DFT results

DFT-LDA gives SnPbSi6 (R3m) a V/N of 22.8 Å3/atom. DFT-LDA predicts that Ru3CoAl6 (P3m1) has an average DOS within approximately ±0.2 eV of the Fermi level of 0.501 states/eV per atom. DFT (PBE) predicts that LiSbHf₂O₆ (I4̄2m) (external pressure of 2 GPa) has a mh* (harmonic average over directions) of 1.349 m0. DFT (PBE) predicts that WTiO₄ (P4̄2₁m) ((001) biaxial strain, ε = +1.5%) (remark: doubtful: the average over energy may be far from the value at the Fermi level itself, and can even change the other way) has an average DOS within approximately ±0.4 eV of the Fermi level of 0.462 states/eV per atom. vdW-DF gives ordered SrHf₀.₅Zr₀.₅O₃ (I4/m) a calculated Eg (direct) of 3.801 eV. PBE+D3(BJ) predicts that NbW2MoSe8 (P-6m2) (-1.5% biaxial strain in the (0001) plane) has a unit-cell edge length a of 3.264 Å, a lattice parameter c of 25.54 Å, a theoretical density of 8.372 g cm⁻³, a mean distance to the closest neighbouring atom of 2.539 Å, a shortest bond length from Se to its first coordination sphere of 2.525 Å and a first-shell Se bond distance (max.) of 2.566 Å. PBE+D3(BJ) gives NbWS₄ (Cm) a V/N of 17.8 Å3/atom. DFT-LDA gives ordered Mg₀.₇₅Zn₀.₂₅O (P4/mmm) (uniaxially strained by -4.5% along [001]) a unit-cell edge length a of 2.998 Å, a lattice parameter c of 7.974 Å, a theoretical density of 4.687 g cm⁻³, a mean distance to the closest neighbouring atom of 1.987 Å, a shortest bond length from Mg to its first coordination sphere of 1.978 Å and a first-shell Mg bond distance (max.) of 2.120 Å.